Computed values

Within r2SCAN+rVV10, a self-trapped hole (STH) in CsTmS2 in R-3m is found to have an energy level above the valence band maximum of 0.40 eV and an energy cost of the lattice distortion of 0.40 eV.